With r2SCAN+rVV10, we obtain for Se4Br2 in C2, monoclinic a theoretical minimum vertical gap between the valence and conduction bands of 0.98 eV.
With DFT (PBEsol), we obtain for PbZr2O2 (lead zirconium oxide) in I4/mmm, tetragonal a ρ of 8.78 g/cm³, an E_hull (compound itself excluded from the hull) of 93 meV atom⁻¹ and a density of states at the Fermi level of 0.53 per eV per atom.
With hybrid DFT (HSE06), we obtain for LaCu7O12 (lanthanum copper oxide) in Im-3, cubic a theoretical minimum vertical gap between the valence and conduction bands of 1.96 eV, a ρ of 6.69 g/cm³ and an E_hull (compound itself excluded from the hull) of 203 meV atom⁻¹.
With DFT (r2SCAN), we obtain for SrW5Ge3 in P-1 a mean atomic volume of 19 Å³/atom.